{"compound": "zinc-blende GaSb", "space_group": "F-43m", "system": "at 2 GPa", "method": "PBE+D3", "remark": "doubtful: it includes the strain energy of another functional's geometry", "enthalpy referenced to the hexagonal wurtzite (WZ) structure [meV/atom]": -13.21}
{"compound": "B3 aluminum antimonide", "system": "at 0.5 GPa", "method": "DFT (PBE)", "enthalpy referenced to the hexagonal wurtzite (WZ) structure [meV/atom]": -7.87}